Simulation summary

α-quartz SiO2(0001), bare and siloxane-reconstructed, band of the rock of CH3 bonded to Si (mixed with the antisymmetric Si-C stretch of CH3 bonded to Si; the 2nd highest in wavenumber of 3 such; 2 modes per cell) at the reacting site after the step SiMe3(NMe2) → SiMe3* + NMe2*, 1.4 nm² cell
functional: PBEsol
remark: not checked against measurements; the product may have lower forms; rough, from few k-points
I_IR per cell (in-plane, x + y): 68 km/mol